First-principles data

optB88-vdW//r2SCAN+rVV10 gives tricarbonyl(cycloheptatriene)molybdenum adsorbed on a full inhibitor layer of trimethoxy(propyl)silane (bound by Si(nPr)(OMe)3 + H* → SiC5H13O2* + CH4O; 2.8 per nm²) on amorphous SiO2 film surface with an areal OH density of 4.1/nm² (1.45 nm² surface unit cell) (remark: not checked against measurements; one patch of a glass that a learned potential made; the slab has a lower form) an adsorption energy of the intact molecule, negative when bound of -0.79 eV.